β-Si3N4(10-10) with 4.5 NH2 and 4.5 NH per nm², after adsorbing 6.0 HF per nm², 1.32 nm² cell | r2SCAN+rVV10 | ⟨q_Bader⟩ before modification, lifted surface N bonded to 1 added H: -1.57 e | average Bader atomic charge after the modification, for lifted surface N bonded to 1 of the added H: -1.14 e
fluorinated alpha-Al₂O₃(0001) with 15.3 bridging F/nm², following adsorption of 5.8 HF/nm², surface area of 1.37 nm² per cell | r2SCAN+rVV10 (remark: a rebuilt layer, which a real surface needn't reach) | ⟨q_Bader⟩ before modification, lifted surface O bonded to 3 added H: -1.73 e | average Bader atomic charge after the modification, for lifted surface O bonded to 3 of the added H: -1.21 e